Calculated properties

AuPTe in Cm, monoclinic, +2.4% strain applied along the [010] axis by M06-SX => density of states N(E) averaged over approximately EF ± 0.2 eV 0.184 states/eV per atom
Mg3Y3Au2Cu in P-62m, -1.2% biaxial strain in the (11-20) plane by DFT (PBEsol) => density of states N(E) averaged over approximately EF ± 0.2 eV 0.773 states/eV per atom, strain energy 1.981 meV/atom, mean in-plane stress (negative in compression) -1.281 GPa